Calculated properties

## H-passivated GaN(0001), except at the reaction site, reaction NH3(g) + CH3* → NH2* + CH4(g) (exchange with a surface group; the molecule's H atom bonds to the surface group's C atom, and the rest of the molecule stays on the surface) at a surface Sc atom next to Ga, θ_H = 0.75 ML, neighbouring Ga site occupied by H, cell area 1.05 nm²
r²SCAN+rVV10 results
transition-state Bader charge of the reacting Sc atom: 1.93 e
transition-state Bader charge of the reacting C atom: -0.51 e
transition-state Bader charge of the reacting N atom: -1.25 e
transition-state Bader charge of the reacting H atom: 0.40 e